DFT results

With r2SCAN, we obtain for Lu3O8 [P-62m] a volume of 14.1 Å³ per atom.
Calculations on TaScO4 [P2_1] (under +4.5% shear between [100] and [010]) with LAK yield an energy relative to the unstrained cell of 9.326 meV/atom and a shear stress of 5.916 GPa.
With PBEsol, we obtain for ZnAu5Ag4 [P2/m] a calculated band gap of 0.00 eV.
With PBEsol+D3(BJ)-ATM, we obtain for CaOF [C2/m] a static dielectric constant of 8.1.
Calculations on Hf2SrBaO6 [R3m] with PBEsol yield a mean electron effective mass of 0.47 electron masses.
Calculations on RuTiZrCa3O9 [Amm2] with MACE-MPA-0 (machine-learned potential) yield a lowest optical phonon at the zone centre (negative if imaginary) of -130.9 cm⁻¹.
With r2SCAN, we obtain for FeCrSr4O6 [C2/m] a volume of 14.9 Å³ per atom.
With PBEsol, we obtain for HgSn2Cd2Te5 [P-1] (P-1-type order, 56% pairs of dissimilar atoms) a formation energy of -0.25 eV per atom.